Calculated properties

At the LDA level, trigonal MoReS$_3$Se (No. 156) (at 6 GPa) shows a density of states within about 0.2 eV of the Fermi level of 0.514 states/eV per atom. According to PBE+D3(BJ), orthorhombic MgInAlO$_4$ (magnesium indium aluminum oxide) (No. 74) has a mean electron mass of 0.30 electron masses. At the PBE level, monoclinic InAl$_5$As$_6$ (indium aluminum arsenide) (No. 8) (on the lattice of InAl5P6) shows a computed band gap of 1.43 eV. According to r2SCAN, tetragonal tungsten disilicide (No. 139) has an energy relative to the P6222 structure of -72.14 meV/atom. At the LDA level, orthorhombic TiZr$_2$Ta$_5$Si$_4$ (titanium zirconium tantalum silicide) (No. 35) shows a volume of 16.0 Å³ per atom. At the AM05 level, cubic Sr$_2$RuBiO$_6$ (strontium ruthenium bismuth oxide) (No. 225) (remark: not the ground state) shows a largest spin moment on one atom of 1.896 μB. According to r2SCAN, monoclinic HfTi$_3$VN$_5$ (hafnium titanium vanadium nitride) (No. 8) (+2% biaxial strain in the (100) plane) has a density of states within about 0.2 eV of the Fermi level of 0.365 states/eV per atom and a mean in-plane stress, positive in tension of 10.41 GPa. According to PBE, rhombohedral BaZrS$_2$ (barium zirconium sulfide) (No. 166) (+1.5% uniaxial strain along [1-100]) has a lattice constant a of 3.980 Å, a lattice constant c of 20.84 Å, a density of 5.150 g/cm³, a mean distance to the nearest neighbour of 2.775 Å, a shortest distance from S to its first shell of neighbours of 2.668 Å and a longest distance from S to its first shell of neighbours of 2.680 Å. According to PBE, ZnSnN2 (R3m) (+2.25% biaxial strain in the (11-20) plane) has an energy relative to the unstrained cell of 9.993 meV/atom and a mean in-plane stress, positive in tension of 5.088 GPa. At the MACE-MPA-0 (machine-learned potential) level, Ni3Cu3Sn2 (Pm) (+1.5% uniaxial strain along [001], other dimensions held) shows an energy relative to the unstrained cell of 1.690 meV/atom and a uniaxial stress, positive in tension of 2.571 GPa. At the PBE level, monoclinic Ru$_2$Ta$_2$CN$_3$ (No. 12) shows a density of states within about 0.2 eV of the Fermi level of 0.442 states/eV per atom. At the PBEsol level, Ti2PdNiSi4 (Pm) (+6.75% shear strain between [010] and [001]) shows a mean distance to the nearest neighbour of 2.343 Å, a shortest distance from Si to its first shell of neighbours of 2.267 Å and a longest distance from Si to its first shell of neighbours of 3.037 Å.